When CuIMgP in No. 160 is calculated with PBE+D3(BJ), the mean atomic volume is 22.1 Å³/atom.
When AlAsInP in No. 31 is calculated with r2SCAN+D3(BJ) (remark: doubtful: it includes the strain energy of another functional's geometry), the ΔE<sub>f</sub> is -0.51 eV/atom.
When cryolite-type F<sub>6</sub>Na<sub>3</sub>Y in No. 14 is calculated with PET-MAD-S 1.6 (machine-learned potential), the ΔE<sub>f</sub> is -3.55 eV/atom.
When AgAs<sub>3</sub>Cu<sub>4</sub>S<sub>4</sub> in No. 6 is calculated with GGA-PBE, the cell parameter a is 5.465 angstrom, the b is 3.875 angstrom, the unit cell dimension c is 11.44 angstrom, the density is 4.918 g/cm^3, the average nearest-neighbor distance is 2.281 angstrom and the ∠(a, c) of the conventional cell is 94.79 °.
We ran RPBE on CuPt-ordered AsGa<sub>2</sub>P in No. 160 ((0001) plane strained biaxially by +2.25%) and found that its frequency of the lowest Γ-point optical mode (negative values denote imaginary frequencies) is 69.45 1/cm.
When Ge<sub>4</sub>SSe<sub>2</sub>Te in No. 6 ([100], [010] shear strain component = +3.38%) is calculated with DFT-LDA, the calculated band gap E<sub>g</sub> is 0.51 eV.
We ran PET-OMAD-S (machine-learned potential) on alpha′-Ag<sub>3</sub>In ((111) plane strained biaxially by -0.8%) and found that its strain energy per atom is 0.928 meV per atom and its mean in-plane stress σ<sub>∥</sub> (positive = tensile) is -1.069 GPa.
We ran GGA-PBEsol on the iron silicide Fe<sub>2</sub>Si<sub>3</sub> in No. 116 ((001) plane strained biaxially by +0.75%) and found that its out-of-plane strain ε<sub>⊥</sub> for the (001) orientation is -0.540 %.
When the calcium bismuth tantalum oxide Ca<sub>3</sub>BiTaO<sub>7</sub> in No. 107 is calculated with vdW-DF-C09, the mean atomic volume is 15.9 Å³/atom.
We ran r²SCAN on AlB<sub>2</sub>InN<sub>4</sub> in No. 156 and found that its direction-averaged hole mass m<sub>h</sub> (harmonic mean) is 0.660 mₑ.
We ran GGA-PBEsol on As<sub>2</sub>Ga<sub>2</sub>PSb in No. 44 and found that its mean atomic volume is 25.8 Å³/atom.
We ran GGA-PBE on CGe<sub>3</sub>Si<sub>4</sub> in No. 38 (-3% axial strain in the [100] direction) (remark: doubtful) and found that its DOS near E<sub>F</sub> (about ±0.2 eV) is 0.116 states/eV per atom.
We ran GGA-PBE on the cobalt silicide CoSi in No. 62 and found that its calculated band gap E<sub>g</sub> is 0.00 eV.
When zinc-blende GaAs in F-43m is calculated with GGA-PBEsol, the calculated min. direct gap is 0.377 eV. As measured, it has a band gap of 1.35 eV (cubic).
We ran WC on GeO<sub>4</sub>Sn in No. 65 (remark: doubtful: it includes the strain energy of another functional's geometry) and found that its ΔE<sub>f</sub> is -1.67 eV/atom.
We ran GGA-PBEsol on the indium tungsten oxide In<sub>6</sub>WO<sub>12</sub> in No. 148 ((0001) plane strained biaxially by +0.75%) and found that its cell parameter a is 9.572 angstrom, its unit cell dimension c is 8.879 angstrom, its density is 7.529 g/cm^3, its average nearest-neighbor distance is 2.027 angstrom, its minimum first-shell distance around W is 1.933 angstrom and its maximum distance from W to its first-shell neighbors is 1.933 angstrom. When unstrained In6WO12 (rhombohedral, R-3) is measured, a = 9.48, c = 8.941 Å (powder, X-ray diffraction).